Calculated properties

According to a dielectric-dependent hybrid+SOC, a β-Al0.75In0.5Ga0.75O3/β-Ga2O3 heterostructure, pseudomorphic on β-Ga2O3(010) has a barrier height for electrons going from the first layer to the second layer of 0.0275 eV, a computed Eg(first layer) of 4.96 eV and a computed Eg(second layer) of 5.04 eV.
At the r2SCAN+rVV10 level, the cubic Laves phase MgCu2(100)/cubic TiC(100) interface shows a work of separation per unit area of 2.56 J/m², a minimum distance across the interface d_min of 1.88 angstrom and a contact potential difference Φ(film) − Φ(substrate) of -0.252 eV.
According to r2SCAN+rVV10, the hexagonal WC(10-10)/olivine-type BeAl2O4(010) interface, lattice match 2 has a minimum distance across the interface d_min of 1.47 angstrom and an interface dipole of 1.27 eV.
According to HSE06+SOC, a Zn0.75Cd0.25O/Mg0.3125Cd0.25Zn0.4375O heterostructure, pseudomorphic on Zn0.75Cd0.25O(0001) has a barrier height for electrons going from the first layer to the second layer of 0.408 eV, a computed Eg(first layer) of 1.91 eV and a computed Eg(second layer) of 2.54 eV.
According to r2SCAN+rVV10, the orthorhombic Na2PtO2(001)/cubic Cu3VS4(110) interface has a work of separation per unit area of 1.02 J/m², a minimum distance across the interface d_min of 1.84 angstrom and an interface dipole of -0.869 eV.
According to r2SCAN+rVV10, the rhombohedral BaSnF6(01-12)/cubic InP(110) interface has a work of separation per unit area of 0.413 J/m², a minimum distance across the interface d_min of 2.30 angstrom and an interface dipole of -0.0980 eV.
According to r2SCAN+rVV10 with HSE06 band edges, the orthorhombic RuB2(110)/trigonal CaZn2P2(0001) interface, lattice match 3 (remark: this method failed a lab check: a barrier's change between two metals on one substrate) has an n-type Schottky barrier height of 0.685 eV and a p-type Schottky barrier height of 0.812 eV.
According to r2SCAN+rVV10 with HSE06 band edges, the 3C-Ag(111)/scheelite-type CaWO4(101) interface (remark: this method failed a lab check: a barrier's change between two metals on one substrate) has an n-type Schottky barrier height of 2.18 eV and a p-type Schottky barrier height of 3.40 eV.
At the r2SCAN+rVV10 level, the tetragonal MgF2(110)/high-temperature BaSiO3(001) interface, lattice match 2 shows a work of separation per unit area of 0.654 J/m², a minimum distance across the interface d_min of 1.97 angstrom and an interface dipole of 1.96 eV.
According to r2SCAN+rVV10 with HSE06 band edges, Fm-3m Ba2MgWO6(110) on P63/mmc MoSe2(0001), fit 2 has a barrier height for holes going from the film to the substrate of -1.87 eV and a barrier height for electrons going from the substrate to the film of 1.02 eV.
At the HSE06+SOC level, a Ga0.3125Al0.6875Sb/Ga0.75Al0.25Sb heterostructure, pseudomorphic on Al0.5625Ga0.4375Sb(001) shows a barrier height for electrons going from the first layer to the second layer of -0.318 eV, a barrier height for holes going from the first layer to the second layer of -0.210 eV, a computed Eg(first layer) of 1.37 eV and a computed Eg(second layer) of 0.838 eV.
At the r2SCAN level, VZn2(103) surface (I4/mmm, no. 139) shows a workfunction of 4.59 eV.